When the (110) face of Ba2Ag [I4/mmm, #139] (film thickness 11.5 Å) is calculated with HSE06, the near-Fermi-level density of states (DOS, window half-width ≈ 0.2 eV) is 0.993 states/eV per atom.

We ran HSE06+D3(BJ) on an isolated sheet of TaMoS3Se [Cm, #8] (number of layers: 3) and found that its near-Fermi-level density of states (DOS, window half-width ≈ 0.2 eV) is 0.329 states/eV per atom.